Relaxed structures from a DFT study of the etch step (*O)2SiCl2 + Cl2(g) → (*O)SiCl3 + *OCl (Cl2 breaking the Si-O back bond; once the site has reacted with 1 HCl) on α-cristobalite SiO2(101) with 4.9 single silanols per nm²

They can include metastable forms, forms that only their symmetry keeps from distorting, and reference structures, such as a clean host or a free molecule. Many lattices were held, and may come from another functional. Learned potentials proposed many of the starting structures, and made any amorphous part.

A slab (4 Cl, 16 H, 63 O and 32 Si atoms), relaxed in r2SCAN+rVV10 with the first 40 atoms held:
115
Lattice="12.8567 0 0 -2.0524 12.6918 0 0 0 25" pbc="T T F"
H 7.08 2.814 6
H 3.353 5.987 6
H -0.375 9.16 6
H 8.755 12.333 6
H 1.73 0.184 6.474
H 10.859 3.357 6.474
H 7.132 6.53 6.474
H 3.405 9.703 6.474
O 5.86 1.102 7.332
O 2.133 4.275 7.332
O 11.262 7.448 7.332
O 7.535 10.621 7.332
Si 6.589 2.542 7.355
Si 2.862 5.715 7.355
Si -0.866 8.888 7.355
Si 8.264 12.061 7.355
Si 2.254 0.295 7.843
O 9.267 0.518 7.774
Si 11.383 3.467 7.843
O 5.539 3.691 7.774
Si 7.656 6.64 7.843
O 1.812 6.864 7.774
Si 3.929 9.813 7.843
O 10.941 10.037 7.774
O 0 2.816 7.898
O 9.129 5.989 7.898
O 5.402 9.162 7.898
O 1.675 12.335 7.898
Si 5.232 0.017 8.345
O 2.383 1.84 8.29
Si 1.505 3.19 8.345
O 11.512 5.013 8.29
Si 10.634 6.363 8.345
O 7.785 8.186 8.29
Si 6.907 9.536 8.345
O 4.058 11.358 8.29
O 7.806 2.577 8.414
O 4.078 5.75 8.414
O 0.351 8.923 8.414
O 9.481 12.096 8.414
Si 10.778 11.24 8.847
Si 9.102 1.715 8.861
O 10.41 2.668 8.871
Si 5.378 4.891 8.857
O 6.682 5.845 8.865
Si 1.651 8.064 8.854
O 2.951 9.025 8.867
O -0.769 12.189 8.868
O 5.199 0.638 9.841
O 1.574 3.924 9.775
O 10.667 7.008 9.821
O 6.934 10.172 9.822
O 10.551 10.681 10.342
O 8.906 1.151 10.379
O 5.205 4.293 10.353
O 1.456 7.489 10.351
O 0.389 2.101 11.142
Si 0.946 3.619 11.216
O 9.226 5.326 11.223
Si 4.593 0.469 11.315
Si 10.006 6.748 11.265
O 5.583 8.452 11.279
Si 6.276 9.916 11.28
O 1.869 11.718 11.52
O -0.197 4.702 11.57
O 8.988 7.945 11.617
O 5.114 10.979 11.609
O 3.539 1.631 11.694
Si 9.576 1.376 11.836
Si -1.738 10.83 11.848
O 11.087 0.845 11.864
Si 5.716 4.5 11.881
Si 1.964 7.632 11.884
O -0.264 10.182 11.934
H 5.332 11.876 11.887
O 7.186 3.87 12.11
O 3.449 7.032 12.056
O 5.973 0.724 12.223
Si 12.614 1.124 12.273
O 9.591 2.926 12.269
O 2.106 3.774 12.328
O 5.84 6.055 12.262
O 2.057 9.18 12.346
O 7.499 10.01 12.348
O -1.557 12.382 12.285
Si 8.72 4.287 12.366
O 11.182 6.744 12.379
Si 4.984 7.423 12.381
Si 1.225 10.556 12.446
Si -0.379 5.838 12.722
Si 8.778 9.1 12.739
Si 3.339 2.835 12.773
O 0.923 6.797 12.809
O 10.105 10.032 12.821
O 8.774 0.465 12.94
O 4.676 3.728 12.858
O -0.098 1.894 13.705
O 8.926 4.981 13.826
Cl 5.711 0.874 13.877
O 5.084 8.035 13.876
O 1.236 11.152 13.959
H 0.802 1.906 14.076
O -0.733 5.101 14.132
O 2.818 2.221 14.196
H -0.435 4.186 14.225
H 9.829 4.942 14.176
H 5.965 8.256 14.204
O 8.414 8.412 14.168
H 8.707 7.503 14.306
Si 9 0.058 14.495
H 3.306 1.461 14.53
H 1.217 10.521 14.682
Cl 8.844 12.159 14.875
Cl 5.745 11.21 15.002
Cl 8.624 1.684 15.651

A slab (4 Cl, 16 H, 63 O and 32 Si atoms), relaxed in r2SCAN+rVV10 with the first 40 atoms held:
115
Lattice="12.8567 0 0 -2.0524 12.6918 0 0 0 25" pbc="T T F"
H 7.08 2.814 6
H 3.353 5.987 6
H -0.375 9.16 6
H 8.755 12.333 6
H 1.73 0.184 6.474
H 10.859 3.357 6.474
H 7.132 6.53 6.474
H 3.405 9.703 6.474
O 5.86 1.102 7.332
O 2.133 4.275 7.332
O 11.262 7.448 7.332
O 7.535 10.621 7.332
Si 6.589 2.542 7.355
Si 2.862 5.715 7.355
Si -0.866 8.888 7.355
Si 8.264 12.061 7.355
Si 2.254 0.295 7.843
O 9.267 0.518 7.774
Si 11.383 3.467 7.843
O 5.539 3.691 7.774
Si 7.656 6.64 7.843
O 1.812 6.864 7.774
Si 3.929 9.813 7.843
O 10.941 10.037 7.774
O 0 2.816 7.898
O 9.129 5.989 7.898
O 5.402 9.162 7.898
O 1.675 12.335 7.898
Si 5.232 0.017 8.345
O 2.383 1.84 8.29
Si 1.505 3.19 8.345
O 11.512 5.013 8.29
Si 10.634 6.363 8.345
O 7.785 8.186 8.29
Si 6.907 9.536 8.345
O 4.058 11.358 8.29
O 7.806 2.577 8.414
O 4.078 5.75 8.414
O 0.351 8.923 8.414
O 9.481 12.096 8.414
Si 10.779 11.24 8.843
Si 9.103 1.713 8.862
O 10.409 2.667 8.871
Si 5.377 4.892 8.858
O 6.682 5.843 8.866
Si 1.648 8.065 8.851
O 2.951 9.023 8.868
O -0.768 12.189 8.868
O 5.211 0.629 9.844
O 1.589 3.923 9.774
O 10.655 6.996 9.829
O 6.939 10.18 9.822
O 1.427 7.493 10.344
O 10.56 10.672 10.333
O 8.916 1.127 10.374
O 5.193 4.309 10.359
O 0.425 2.072 11.113
Si 0.977 3.59 11.216
O 5.649 8.385 11.232
Si 4.639 0.432 11.327
O 9.292 5.292 11.281
Si 10.048 6.725 11.3
Si 6.336 9.855 11.288
O 1.972 11.66 11.545
O -0.169 4.659 11.591
O 3.559 1.561 11.721
O 9.026 7.908 11.687
O 5.147 10.865 11.71
O 11.122 0.811 11.829
Si 9.605 1.335 11.825
Si -1.685 10.814 11.82
Si 5.734 4.462 11.883
O 3.482 6.991 11.929
Si 1.989 7.594 11.858
O -0.208 10.162 11.866
H 5.352 11.779 11.941
O 7.208 3.829 12.04
O 6.027 0.704 12.216
Si 12.648 1.097 12.245
O 9.607 2.876 12.276
O 2.146 3.726 12.322
O 5.84 6.004 12.337
Si 5.003 7.38 12.327
O -1.502 12.365 12.262
Si 8.732 4.237 12.382
O 11.258 6.733 12.374
O 2.099 9.13 12.368
O 7.555 9.946 12.352
Si 1.264 10.511 12.437
Si -0.329 5.804 12.738
Si 3.367 2.783 12.782
O 0.992 6.741 12.808
Si 8.862 9.09 12.793
O 10.187 10.022 12.817
O 8.828 0.399 12.935
O 4.717 3.657 12.857
O -0.078 1.873 13.674
O 5.143 8.018 13.817
Cl 5.76 0.773 13.877
O 8.817 4.863 13.871
H 4.863 8.933 13.926
O 1.223 11.102 13.953
H 0.812 1.875 14.066
O 2.849 2.189 14.214
H -0.443 4.148 14.224
O -0.662 5.087 14.157
H 9.692 5.054 14.232
O 8.698 8.515 14.293
Si 9.086 0.038 14.495
H 7.883 8.045 14.495
H 3.342 1.44 14.562
H 0.886 10.522 14.641
Cl 8.93 12.141 14.859
Cl 5.846 11.195 15.09
Cl 8.708 1.676 15.624

A slab (4 Cl, 16 H, 63 O and 32 Si atoms), relaxed in r2SCAN+rVV10 with the first 40 atoms held:
115
Lattice="12.8567 0 0 -2.0524 12.6918 0 0 0 25" pbc="T T F"
H 7.08 2.814 6
H 3.353 5.987 6
H -0.375 9.16 6
H 8.755 12.333 6
H 1.73 0.184 6.474
H 10.859 3.357 6.474
H 7.132 6.53 6.474
H 3.405 9.703 6.474
O 5.86 1.102 7.332
O 2.133 4.275 7.332
O 11.262 7.448 7.332
O 7.535 10.621 7.332
Si 6.589 2.542 7.355
Si 2.862 5.715 7.355
Si -0.866 8.888 7.355
Si 8.264 12.061 7.355
Si 2.254 0.295 7.843
O 9.267 0.518 7.774
Si 11.383 3.467 7.843
O 5.539 3.691 7.774
Si 7.656 6.64 7.843
O 1.812 6.864 7.774
Si 3.929 9.813 7.843
O 10.941 10.037 7.774
O 0 2.816 7.898
O 9.129 5.989 7.898
O 5.402 9.162 7.898
O 1.675 12.335 7.898
Si 5.232 0.017 8.345
O 2.383 1.84 8.29
Si 1.505 3.19 8.345
O 11.512 5.013 8.29
Si 10.634 6.363 8.345
O 7.785 8.186 8.29
Si 6.907 9.536 8.345
O 4.058 11.358 8.29
O 7.806 2.577 8.414
O 4.078 5.75 8.414
O 0.351 8.923 8.414
O 9.481 12.096 8.414
Si 10.779 11.241 8.842
Si 9.103 1.713 8.861
O 10.409 2.668 8.871
Si 5.377 4.89 8.855
O 6.681 5.844 8.866
Si 1.652 8.064 8.853
O 2.951 9.026 8.867
O -0.768 12.191 8.868
O 5.211 0.644 9.838
O 1.583 3.928 9.772
O 10.631 7.001 9.831
O 6.938 10.179 9.817
O 5.193 4.278 10.343
O 10.564 10.678 10.335
O 8.922 1.126 10.374
O 1.462 7.489 10.351
O 0.392 2.113 11.134
Si 0.964 3.624 11.218
Si 4.62 0.465 11.316
O 9.27 5.318 11.309
Si 10.03 6.747 11.308
O 5.646 8.433 11.292
Si 6.312 9.909 11.285
O 1.921 11.706 11.521
O -0.17 4.709 11.584
O 5.132 10.947 11.633
O 3.555 1.611 11.705
O 9.007 7.93 11.712
Si 9.604 1.347 11.826
Si -1.682 10.843 11.821
O 11.115 0.806 11.856
Si 5.74 4.465 11.861
Si 2.003 7.624 11.873
O -0.214 10.181 11.889
H 5.335 11.86 11.87
O 7.204 3.811 12.041
O 3.492 7.024 12.01
O 6.005 0.726 12.216
O 5.878 6.019 12.241
O -1.492 12.395 12.249
Si 12.64 1.116 12.258
O 9.618 2.893 12.256
O 2.131 3.762 12.325
O 2.103 9.17 12.343
O 7.555 10.034 12.324
Si 8.721 4.238 12.39
O 11.247 6.772 12.375
Si 5.027 7.387 12.365
Si 1.266 10.542 12.434
Si -0.334 5.849 12.736
Si 3.36 2.824 12.775
O 0.983 6.79 12.816
Si 8.837 9.146 12.765
O 10.169 10.068 12.819
O 8.808 0.433 12.938
O 4.705 3.706 12.855
O -0.085 1.867 13.701
Cl 5.746 0.837 13.874
O 8.799 4.826 13.894
O 5.115 7.973 13.874
O 1.247 11.124 13.954
H 0.814 1.891 14.072
O 2.842 2.218 14.203
H -0.434 4.197 14.233
O -0.673 5.129 14.153
H 9.668 5.06 14.242
H 6.001 8.051 14.247
O 8.549 8.5 14.231
Si 9.022 0.013 14.486
H 3.332 1.461 14.54
H 1.269 10.481 14.667
Cl 8.873 12.107 14.877
H 8.615 9.102 14.979
Cl 5.783 11.144 14.975
Cl 8.648 1.61 15.674

A slab (4 Cl, 16 H, 63 O and 32 Si atoms), relaxed in r2SCAN+rVV10 with the first 40 atoms held:
115
Lattice="12.8567 0 0 -2.0524 12.6918 0 0 0 25" pbc="T T F"
H 7.08 2.814 6
H 3.353 5.987 6
H -0.375 9.16 6
H 8.755 12.333 6
H 1.73 0.184 6.474
H 10.859 3.357 6.474
H 7.132 6.53 6.474
H 3.405 9.703 6.474
O 5.86 1.102 7.332
O 2.133 4.275 7.332
O 11.262 7.448 7.332
O 7.535 10.621 7.332
Si 6.589 2.542 7.355
Si 2.862 5.715 7.355
Si -0.866 8.888 7.355
Si 8.264 12.061 7.355
Si 2.254 0.294 7.843
O 9.266 0.518 7.774
Si 11.383 3.467 7.843
O 5.539 3.691 7.774
Si 7.656 6.64 7.843
O 1.812 6.864 7.774
Si 3.929 9.813 7.843
O 10.942 10.037 7.774
O 0 2.816 7.898
O 9.129 5.989 7.898
O 5.402 9.162 7.898
O 1.675 12.335 7.898
Si 5.232 0.017 8.345
O 2.383 1.84 8.29
Si 1.505 3.19 8.345
O 11.512 5.013 8.29
Si 10.634 6.363 8.345
O 7.785 8.186 8.29
Si 6.907 9.536 8.345
O 4.058 11.358 8.29
O 7.806 2.577 8.414
O 4.078 5.75 8.414
O 0.351 8.923 8.414
O 9.48 12.096 8.414
Si 10.777 11.24 8.847
Si 9.103 1.714 8.862
O 10.41 2.668 8.872
Si 5.378 4.891 8.857
O 6.682 5.845 8.866
Si 1.651 8.064 8.854
O 2.951 9.025 8.867
O -0.769 12.189 8.869
O 5.199 0.638 9.841
O 1.575 3.924 9.775
O 10.668 7.01 9.821
O 6.935 10.175 9.821
O 10.55 10.68 10.341
O 8.909 1.148 10.38
O 5.206 4.293 10.353
O 1.455 7.489 10.351
O 0.395 2.102 11.143
Si 0.951 3.619 11.218
O 9.234 5.327 11.226
Si 4.597 0.47 11.317
Si 10.012 6.749 11.267
O 5.594 8.452 11.283
Si 6.283 9.918 11.281
O 1.878 11.718 11.528
O -0.192 4.702 11.574
O 8.994 7.945 11.623
O 5.118 10.976 11.614
O 3.542 1.63 11.697
Si 9.582 1.374 11.836
Si -1.731 10.829 11.844
O 11.093 0.843 11.862
Si 5.721 4.498 11.88
Si 1.969 7.632 11.882
O -0.257 10.18 11.923
H 5.331 11.879 11.881
O 3.455 7.031 12.046
O 7.192 3.87 12.105
O 5.978 0.729 12.222
Si 12.621 1.122 12.273
O 9.597 2.924 12.266
O 2.113 3.775 12.328
O 5.844 6.053 12.261
O 2.063 9.179 12.345
O 7.51 10.017 12.345
O -1.549 12.38 12.281
Si 8.726 4.285 12.366
O 11.191 6.747 12.379
Si 4.989 7.421 12.38
Si 1.228 10.553 12.446
Si -0.372 5.84 12.724
Si 8.785 9.105 12.74
Si 3.345 2.836 12.775
O 0.932 6.796 12.81
O 10.115 10.031 12.822
O 8.782 0.465 12.944
O 4.685 3.725 12.859
O -0.092 1.888 13.707
O 8.928 4.973 13.829
Cl 5.715 0.852 13.878
O 5.081 8.03 13.877
O 1.228 11.141 13.962
H 0.807 1.899 14.079
O -0.728 5.109 14.137
O 2.825 2.228 14.201
H -0.417 4.201 14.243
H 9.831 4.935 14.18
H 5.96 8.254 14.208
O 8.413 8.424 14.171
H 8.721 7.523 14.323
Si 9.01 0.053 14.497
H 3.322 1.48 14.548
H 1.204 10.504 14.681
Cl 8.855 12.156 14.873
Cl 5.758 11.202 15.004
Cl 8.63 1.673 15.661
